Computed values

At the HSE06 hybrid DFT level, a near-interface H_i at the GaN(0001)/pseudomorphic Al$_{0.5}$Ga$_{0.5}$N interface (2.6 Å into the Al0.5Ga0.5N from interface 2, the N face, (000-1), of GaN against Al0.5Ga0.5N, bonded to 1 Ga + 1 N at charge +1, bonded to 1 Al + 2 Ga at charge -1) (remark: one site in one model; this method missed its lab check) shows an isotropic part of the 1H hyperfine tensor at the atom with the largest spin, charge state 0 of 1199.5 MHz.